Task: estimate the DFT-PBEsol result for CuAu-ordered CuInTe$_2$ (P$\bar{4}$m2) (remark: without LO-TO splitting).
Answer: highest zone-center phonon 177 cm-1

Task: estimate the DFT-PBEsol result for monoclinic Ag$_2$HgGeSe$_3$Te (Cm) (remark: without LO-TO splitting).
Answer: highest zone-center phonon 255 cm-1

Q: What does DFT-PBEsol give for K2NaSbO4 (I-4) (remark: without LO-TO splitting)?
A: The highest zone-center phonon is 698 cm-1.

Task: estimate the GAM result for triclinic CsRbHOCl (P1) (ε$_{biax}$ = +1.5% in the (001) plane) (remark: without LO-TO splitting).
Answer: highest zone-center phonon 3863 cm-1